DFT results

r2SCAN+rVV10 predicts that BiCu3O4 (P2_1/m) has a calculated density of 7.85 g/cc, an energy relative to competing phases of 63 meV atom⁻¹ and a cohesive energy (E_coh) of 4.16 eV per atom. DD-r2SCANH with spin-orbit coupling gives RbCaVO4 (P21/m) a minimum direct energy gap less the fundamental gap with the dielectric-dependent hybrid DD-r²SCANH of 0.00 eV. r2SCAN meta-GGA predicts that LiBiO3 (R-3) has a mean atomic volume of 12.4 Å³/atom. r2SCAN+rVV10 gives NiAs-type CoSe (P63/mmc) (remark: the magnetic order is undecided) a largest local moment of 1.50 μB, a μ0M of 0.52 T, a spin polarization ratio at the Fermi energy (absolute value) of 9 % and an energy of the lowest non-ferromagnetic order relative to the ferromagnetic state of 8.7 meV per magnetic atom. r2SCAN meta-GGA predicts that Hf3TaFe8 (11-20) (P3m1) has a surface energy σ of 2.73 J m-2. r2SCAN meta-GGA predicts that K2Ba(O2)2 (I4/mmm) has an electronic contribution to the dielectric constant from r2SCAN of 3.66. DFT (r2SCAN+U) predicts that Cu2ZnMnIn2O6 (Pm) (start: r²SCAN+U) has a r²SCAN+U bandgap before the G₀W₀ correction of 0.71 eV. r2SCAN+rVV10 predicts that Al2GeSiTe6 (P1) has a calculated density of 4.51 g/cc, an energy relative to competing phases of 59 meV atom⁻¹ and a cohesive energy (E_coh) of 3.39 eV per atom.